Calculations on BaCu2S2 (P-3m1) with r²SCAN yield an electron DOS mass mde of 1.3 m₀, a 300 K effective density of conduction-band states NC of 3.9e+19 cm^-3, an energy difference between the first and second conduction bands of 0.94 eV, a hole eff. mass of 0.79 m₀, a density-of-states mass md* for holes of 1.5 m₀ and a Nv at 300 K of 4.5e+19 cm^-3.